Calculations on KHf2S4 (space group P2/m) with r2SCAN+rVV10 yield a N_5d(E_F) of Hf in states/(eV·Hf atom) of 0.79 and a N_3p(E_F) of S in states/(eV·S atom) of 0.096.

Calculations on orthorhombic Ti6CuGa5 (space group Cmmm, orthorhombic) with r²SCAN yield a N_3d(E_F) of Ti in states/(eV·Ti atom) of 0.99, a N_3d(E_F) of Cu in states/(eV·Cu atom) of 0.16, a N_4s(E_F) of Ga in states/(eV·Ga atom) of 0.009 and a N_4p(E_F) of Ga in states/(eV·Ga atom) of 0.19.

With r²SCAN, we obtain for NbCoNiRh (space group Pmmm) a N_4d(E_F) of Nb in states/(eV·Nb atom) of 0.15, a N_3d(E_F) of Co in states/(eV·Co atom) of 0.53, a N_3d(E_F) of Ni in states/(eV·Ni atom) of 0.24 and a N_4d(E_F) of Rh in states/(eV·Rh atom) of 0.21.

Calculations on orthorhombic Y2RhCu3 (space group Fmmm, orthorhombic) with r²SCAN yield a N_4d(E_F) of Y in states/(eV·Y atom) of 0.83, a N_4d(E_F) of Rh in states/(eV·Rh atom) of 0.38 and a N_3d(E_F) of Cu in states/(eV·Cu atom) of 0.093.

With r²SCAN, we obtain for orthorhombic Y5AlGe5 (space group Cmcm, orthorhombic) a N_4d(E_F) of Y in states/(eV·Y atom) of 0.66, a N_3p(E_F) of Al in states/(eV·Al atom) of 0.12, a N_4s(E_F) of Ge in states/(eV·Ge atom) of 0.017 and a N_4p(E_F) of Ge in states/(eV·Ge atom) of 0.22.

With r²SCAN, we obtain for tetragonal FeRhIr (space group I4mm, tetragonal) a N_3d(E_F) of Fe in states/(eV·Fe atom) of 0.58, a N_4d(E_F) of Rh in states/(eV·Rh atom) of 1.04 and a N_5d(E_F) of Ir in states/(eV·Ir atom) of 1.07.

Calculations on EuPd2Pt3 (space group P6/mmm) with r²SCAN yield a N_5d(E_F) of Eu in states/(eV·Eu atom) of 0.12, a N_4f(E_F) of Eu in states/(eV·Eu atom) of 3.69, a N_4d(E_F) of Pd in states/(eV·Pd atom) of 0.59 and a N_5d(E_F) of Pt in states/(eV·Pt atom) of 0.69.

With r²SCAN, we obtain for orthorhombic RhZn2 (space group Fddd, orthorhombic) a N_4d(E_F) of Rh in states/(eV·Rh atom) of 0.54 and a N_3d(E_F) of Zn in states/(eV·Zn atom) of 0.013.

With r²SCAN, we obtain for rhombohedral ordered Sr0.25Ca0.75Zn2 (space group R3m, rhombohedral) a N_4d(E_F) of Sr in states/(eV·Sr atom) of 0.92, a N_3d(E_F) of Ca in states/(eV·Ca atom) of 0.72 and a N_3d(E_F) of Zn in states/(eV·Zn atom) of 0.008.

Calculations on cubic ScIn7 (space group Fm-3m, cubic) with r²SCAN yield a N_3d(E_F) of Sc in states/(eV·Sc atom) of 0.84, a N_5s(E_F) of In in states/(eV·In atom) of 0.13 and a N_5p(E_F) of In in states/(eV·In atom) of 0.27.

Calculations on rhombohedral Mg16PdAl12 (space group R3m, rhombohedral) with r²SCAN yield a N_4d(E_F) of Pd in states/(eV·Pd atom) of 0.18 and a N_3p(E_F) of Al in states/(eV·Al atom) of 0.31.

With r2SCAN+rVV10, we obtain for tetragonal Cs4PaO5 (space group I4, tetragonal) a N_6d(E_F) of Pa in states/(eV·Pa atom) of 0.009, a N_5f(E_F) of Pa in states/(eV·Pa atom) of 0.49 and a N_2p(E_F) of O in states/(eV·O atom) of 1.09.

Calculations on TlBa5I4 (space group I4/m) with r2SCAN+rVV10 yield a N_6s(E_F) of Tl in states/(eV·Tl atom) of 0.002, a N_6p(E_F) of Tl in states/(eV·Tl atom) of 0.37, a N_5d(E_F) of Ba in states/(eV·Ba atom) of 0.51 and a N_5p(E_F) of I in states/(eV·I atom) of 0.029.

With r2SCAN+rVV10, we obtain for orthorhombic Sr4Ca2Bi5 (space group Ibam, orthorhombic) a N_4d(E_F) of Sr in states/(eV·Sr atom) of 0.19, a N_3d(E_F) of Ca in states/(eV·Ca atom) of 0.14, a N_6s(E_F) of Bi in states/(eV·Bi atom) of 0.009 and a N_6p(E_F) of Bi in states/(eV·Bi atom) of 0.51.

Calculations on rhombohedral Ni2FeSnO6 (space group R3, rhombohedral) with r2SCAN+U yield a N_3d(E_F) of Ni in states/(eV·Ni atom) of 0.27, a N_3d(E_F) of Fe in states/(eV·Fe atom) of 0.072, a N_5s(E_F) of Sn in states/(eV·Sn atom) of 0.001, a N_5p(E_F) of Sn in states/(eV·Sn atom) of 0.009 and a N_2p(E_F) of O in states/(eV·O atom) of 0.20.

Calculations on cubic Sr2HoReO6 (space group Fm-3m, cubic) with r²SCAN yield a N_4d(E_F) of Sr in states/(eV·Sr atom) of 0.072, a N_5d(E_F) of Ho in states/(eV·Ho atom) of 0.042, a N_5d(E_F) of Re in states/(eV·Re atom) of 1.94 and a N_2p(E_F) of O in states/(eV·O atom) of 0.19.

Calculations on tetragonal La2MnGa10 (space group I4/mmm, tetragonal) with r²SCAN yield a N_5d(E_F) of La in states/(eV·La atom) of 0.27, a N_4f(E_F) of La in states/(eV·La atom) of 0.13, a N_3d(E_F) of Mn in states/(eV·Mn atom) of 0.48, a N_4s(E_F) of Ga in states/(eV·Ga atom) of 0.052 and a N_4p(E_F) of Ga in states/(eV·Ga atom) of 0.17.

With r²SCAN, we obtain for tetragonal YSnS (space group P4/nmm, tetragonal) a N_4d(E_F) of Y in states/(eV·Y atom) of 0.51, a N_5s(E_F) of Sn in states/(eV·Sn atom) of 0.038, a N_5p(E_F) of Sn in states/(eV·Sn atom) of 0.45 and a N_3p(E_F) of S in states/(eV·S atom) of 0.057.

With r²SCAN, we obtain for tetragonal SrPt2Ga2 (space group I4/mmm, tetragonal) a N_4d(E_F) of Sr in states/(eV·Sr atom) of 0.36, a N_5d(E_F) of Pt in states/(eV·Pt atom) of 0.30, a N_4s(E_F) of Ga in states/(eV·Ga atom) of 0.084 and a N_4p(E_F) of Ga in states/(eV·Ga atom) of 0.47.

Calculations on orthorhombic Fe3Co (space group Cmmm, orthorhombic) with r²SCAN yield a N_3d(E_F) of Fe in states/(eV·Fe atom) of 0.39 and a N_3d(E_F) of Co in states/(eV·Co atom) of 0.21.

With r²SCAN, we obtain for tetragonal MnNi2 (space group I4_1/amd, tetragonal) a N_3d(E_F) of Mn in states/(eV·Mn atom) of 0.23 and a N_3d(E_F) of Ni in states/(eV·Ni atom) of 0.51.

Calculations on cubic U4Tc7Ge6 (space group Im-3m, cubic) with r²SCAN yield a N_6d(E_F) of U in states/(eV·U atom) of 0.22, a N_5f(E_F) of U in states/(eV·U atom) of 1.29, a N_4d(E_F) of Tc in states/(eV·Tc atom) of 0.20, a N_4s(E_F) of Ge in states/(eV·Ge atom) of 0.004 and a N_4p(E_F) of Ge in states/(eV·Ge atom) of 0.11.

With r2SCAN+rVV10, we obtain for CaSb2P (space group P4mm) a N_3d(E_F) of Ca in states/(eV·Ca atom) of 0.073, a N_5s(E_F) of Sb in states/(eV·Sb atom) of 0.047, a N_5p(E_F) of Sb in states/(eV·Sb atom) of 0.32 and a N_3p(E_F) of P in states/(eV·P atom) of 0.49.

With r²SCAN, we obtain for tetragonal Ca2NbPt3Si4 (space group P-4m2, tetragonal) a N_3d(E_F) of Ca in states/(eV·Ca atom) of 0.26, a N_4d(E_F) of Nb in states/(eV·Nb atom) of 0.96, a N_5d(E_F) of Pt in states/(eV·Pt atom) of 0.26 and a N_3p(E_F) of Si in states/(eV·Si atom) of 0.32.